r2SCAN predicts that Hf_Si–V_O in quartz (silica) (P3221, #154) (net spin moment: 0 μB for charge 0, 1 μB for charge -1) (remark: the same atoms are lower as another defect) has a ΔQ (0/-1) of 2.33 amu^½ Å and a ΔR_max between charge states 0 and -1 of 0.19 angstrom.

RPBE predicts that 4-atom Ni cluster on the Cu(100) surface (most stable cluster geometry obtained, surface reaction not included) (remark: the same calculation in r2SCAN+rVV10 missed its lab check; a larger cell may hold a lower, longer shape) has an energy gain per atom on clustering of isolated adatoms (positive if clustering is favourable) of 0.43 eV, a dissociation energy for loss of one atom as an isolated adatom of 0.87 eV, an E_form per atom (vs. bulk metal) of 0.74 eV, a binding energy per atom relative to free atoms (positive = bound) of 3.39 eV and a dissociation energy into adsorbed 2-atom and 2-atom clusters of 0.84 eV.

RPBE//rev-vdW-DF2 gives the carbon-depositing step CCO* → CO* + C* on the (211) face of iridium (remark: not checked against measurements) a reaction energy relative to isolated adsorbed species, without coadsorbate interactions of -1.28 eV.

HSE06 on r²SCAN geometries predicts that a Zn atom (bonded to 4 O; 2.61 Å from the defect) at interstitial H (charge +1; as a hydroxyl; nearest metals Zn at 2.5 Å, In at 2.6 Å, Ga at 2.6 Å, Zn at 2.6 Å and Zn at 2.8 Å) in InGaZnO4 (amorphous, low density, 4.75 g/cm³) (remark: such values missed their lab check; a learned potential made the glass; includes a lasting rearrangement of the glass) has a ⁶⁷Zn quadrupolar coupling constant C_Q of 23.9 MHz.